First-principles data

crystal & symmetry & case & functional & near-Fermi-level density of states (DOS, window half-width ≈ 0.4 eV) [states/eV per atom] \\
\hline
RuIn2 & P4/mmm & neutral In vacancy, 24-atom cell & DFT (r2SCAN) & 0.515 \\
BaMgAu$_2$Ga & I$\bar{4}$m2 & - & optB88-vdW & 0.522 \\
Sn$_3$Se$_4$ & R$\bar{3}$m & neutral vacancy on the selenium sublattice (6-fold site), 28-site supercell & rVV10 & 0.491 \\
NbRu$_5$NiAl$_5$ & I$\bar{4}$m2 & neutral vacancy on the aluminum sublattice (site 1 of 3), 24-site supercell & vdW-DF-cx & 0.670 \\